DFT results

Compound & Space group & Theory & Result \\
\hline
Ir1 Si3 Sr2 & No. 191 & r²SCAN & formation energy per atom -0.64 eV/atom \\
MgZr6I12 & R-3 & r2SCAN+D3 & net magnetic moment μ 0.00 μB/atom \\